First-principles data

| formula | symmetry | case | method | lowest optical-branch frequency at the BZ center (negative for an imaginary mode) [cm⁻¹] |
|---|---|---|---|---|
| Mo2HfWS8 | P-6m2, no. 187 | - | HSE06+D3(BJ) | 20.19 |
| 3C-AlN | - | under +2.4% shear between [001] and [110] | r2SCAN meta-GGA | 654.0 |
| Sr2SnPbSi | Pm | +2.4% biaxial strain in the (010) plane, other dimensions held | DFT (PBEsol) | 48.50 |
| Zn2La3Si | Cmmm, no. 65 | - | PET-OMat-S (machine-learned potential) | 28.55 |
| LaIr2B2N | I4/mmm | +0.8% uniaxial strain along [001] | SevenNet-0 (machine-learned potential) | 66.76 |
| PtSr2H4 | I4/mmm, no. 139 | -1% (001) biaxial strain | SevenNet-l3i5 (machine-learned potential) | 68.46 |
| Al3Ga2RuSc3 | P-62m, no. 189 | - | PET-OMat-S (machine-learned potential) | 136.8 |
| ordered ZnSe0.8Te0.2 | I-4m2, no. 119 | -1% (100) biaxial strain | DFT (PBEsol) | 45.28 |
| Cu2PbSrP2 | P-3m1, no. 164 | lattice fixed to that of SrPbCu2As2 | PET-OMat-S (machine-learned potential) | 40.06 |
| Ga4NP3 | Pmm2 | - | r2SCAN meta-GGA | 96.98 |
| CuAg | P63/mmc, no. 194 | - | r2SCAN meta-GGA | 88.29 |
| ordered SnS1.5Te0.5 | Pm, no. 6 | - | r²SCAN+D3(BJ) | 68.59 |